Calculated properties

1. F6 Hg3 Mn1 O2 (P3̄m1, No. 164): r2SCAN+U+rVV10 O NQCC (absolute value) 6.50 MHz, highest O NQR frequency 1.95 MHz, electric field gradient Vzz at F 14.0 ×10²¹ V/m², η of the EFG at F 0.21
2. Ba2Pt6AlP (R-3m): r²SCAN Al NQCC (absolute value) 15.1 MHz, highest Al NQR frequency 4.53 MHz, electric field gradient Vzz at P 0.05 ×10²¹ V/m², η of the EFG at P 0.00
3. CuNiRhF6 (P42nm): r2SCAN+U Ni NQCC (absolute value) 10.4 MHz, highest Ni NQR frequency 5.18 MHz, electric field gradient Vzz at Rh -3.91 ×10²¹ V/m², η of the EFG at Rh 0.25
4. B6 Mg1 Mn2 (Immm, No. 71): r²SCAN Mn NQCC (absolute value) 18.3 MHz, highest Mn NQR frequency 5.19 MHz
5. Ag4TiS4 (I-42m): r²SCAN S NQCC (absolute value) 2.46 MHz, highest S NQR frequency 1.24 MHz
6. Co1 O4 Rb4 (P4₂/nmc, No. 137): r2SCAN+U Co NQCC (absolute value) 1.01 MHz, highest Co NQR frequency 0.217 MHz, electric field gradient Vzz at O 4.06 ×10²¹ V/m², η of the EFG at O 0.23, O NQCC (absolute value) 2.51 MHz, highest O NQR frequency 0.746 MHz
7. B1 Ga1 Mo2 (P6₃/mmc, No. 194): r²SCAN Ga NQCC (absolute value) 41.0 MHz, highest Ga NQR frequency 20.5 MHz, electric field gradient Vzz at B -0.11 ×10²¹ V/m², η of the EFG at B 0.00, B NQCC (absolute value) 0.107 MHz, highest B NQR frequency 0.053 MHz
8. Au1 Hf4 N2 Zn1 (P6̄m2, No. 187): r²SCAN N NQCC (absolute value) 0.236 MHz, highest N NQR frequency 0.177 MHz